Calculated properties

| compound | space group | method | clamped-ion dielectric permittivity ε(∞) | ionic dielectric constant | index of refraction (n) | birefringence | optical reflectivity at photon energies below E_g | α_el [Å³ per formula unit] |
|---|---|---|---|---|---|---|---|---|
| Li6MoN4 | P42/nmc | r2SCAN | 4.71 | 5.10 | 2.17 | 0.180 | 0.136 | 14.2 |
| Al2GeTe4 | I-4 | r2SCAN and r2SCAN+rVV10 | 9.28 | 3.40 | 3.05 | 0.307 | 0.256 | 40.8 |